DFT results

compound & symmetry & functional & remark & ΔH$_f$ [eV/atom] \\
\hline
MgHf3O4 & Pm-3m & MACE-MPA-0 (machine-learned potential) & - & -2.3 \\
Ag1 Au2 & I4/mmm & MACE-MPA-0 (machine-learned potential) & - & 0.0 \\
Hg1 S1 Te4 Zn4 & R3m & r2SCAN-L & doubtful: it includes the strain energy of another functional's geometry & -0.5 \\
As1 B2 Ga4 N4 P1 & Cm & PET-OMat-S (machine-learned potential) & - & -0.3 \\
Ag2ZnSiSe2S2 & Pc & rev-vdW-DF2 & doubtful: it includes the strain energy of another functional's geometry & -0.4 \\
Zn5S4Te & I-4m2 & HSE06 & doubtful: it includes the strain energy of another functional's geometry & -0.9 \\
Al2 In3 N5 & R3m & HSE06 & - & -0.4 \\
Al2 As5 Ga1 In2 & I$\bar{4}$m2 & PET-OMAD-S (machine-learned potential) & - & -0.3 \\
Al1 Ca1 Ga1 Se4 & Ama2 & SOGGA11 & - & -1.0 \\
Cd3 Pb1 Se2 Te2 & Cm & rev-vdW-DF2 & - & -0.4 \\
Cs2PbBrI3 & Immm & r²SCAN & - & -1.6 \\
Ge2 Pb1 Si4 Sn5 & P1 & HSE06 & - & 0.1 \\
Au3 P1 S1 Se3 & Cm & PBEsol & - & 0.1 \\
P1 Sn2 Ti3 Zr3 & P$\bar{6}$2m & BEEF-vdW & - & -0.7 \\
Ag4Hg2Si2Te5Se3 & P1 & r²SCAN & - & -0.2 \\
Re3 S5 Te3 Ti1 & P3m1 & r2SCAN+D3(BJ) & - & -0.4 \\
As1 B2 Ga1 N2 & P3m1 & rVV10 & - & -0.1 \\
Ba1 Cl5 La1 & C2/c & HSE06 & - & -2.7 \\
Li4Sr3SnGeN6 & Cm & LDA & - & -0.9 \\
CdIn4Sb4S & R3m & PBEsol & - & -0.1 \\
Ag1 In2 Nb1 & P4/mmm & HSE06 & - & 0.0 \\
Cu2 Ti1 Zn1 & F$\bar{4}$3m & HSE06 & - & -0.1 \\
F6 Sn1 Ti1 & Fm$\bar{3}$m & r²SCAN & - & -3.2 \\
NbVF6 & I4/mmm & OFR2 & doubtful: it includes the strain energy of another functional's geometry & -2.8 \\